DFT results

At the HSE06 level, neutral interstitial N (N_i) in HC2N3 (space group Cmc2_1, No. 36) (48-atom cell, from the pure elements) shows a defect formation energy of 7.51 eV.

According to r²SCAN+SOC, the neutral Al vacancy (V_Al) (site 5 of 9) in Pt4NiCuAl9 (space group P1, No. 1) (45-atom cell) has a density of states within about 0.4 eV of the Fermi level of 0.452 states/eV per atom.

According to r2SCAN, Ga replacing In (Ga_In) in Ti5In2 (space group C2/m, No. 12) (1 in 8) has a substitution energy of -0.50 eV.

At the SG4 level, Cs2SrSn2Se4 (space group C2/m, No. 12) (remark: without LO-TO splitting) shows a top optical phonon of 203 cm-1.

At the HSE06 level, the (110) surface plane of magnesium acetylide (space group P4_2/mnm, No. 136) (13.9 Å film) shows a theoretical band gap of 3.63 eV.

At the PBEsol level, the neutral Au vacancy (V_Au) in AuCu4 (space group C2/m, No. 12) (30-atom cell, Au-rich) (remark: doubtful: it relaxed to a cell whose proportions differ from the given one's by over 8%) shows a defect formation energy of 1.64 eV.

According to r2SCAN, the (100) surface plane of Ti2NiZn5 (space group I4/mmm, No. 139) (9.6 Å film) has a theoretical band gap of 0.00 eV.

At the HSE06 level, the neutral N vacancy (V_N) (next to 3 Hf and 3 Ti) in Hf2Ti2N3 (space group P-1, No. 2) (35-atom cell) shows a density of states within about 0.4 eV of the Fermi level of 0.320 states/eV per atom.

At the HSE12+SOC level, the (110) surface of MgYPt2 (space group P4/mmm) (9.8 Å film) shows a theoretical band gap of 0.00 eV.

At the HISS level, B substituting for Ge (site 3 of 4) in a sheet of Ge4SSe3 (1 in 16) (remark: doubtful) shows a theoretical widest gap near the Fermi level of 0.562 eV and a net spin moment of the cell of 1 μB.

According to LDA, the (101) surface of BaIn2Te4 (space group P4/nbm) (5.4 Å film) (remark: doubtful: it includes the strain energy of another functional's geometry) has a surface energy of 0.32 J/m2.

At the HSE12 level, the (10-10) surface of Ca3Pd2Ga3Ge (space group P-62m) (6.3 Å film) shows a theoretical band gap of 0.00 eV.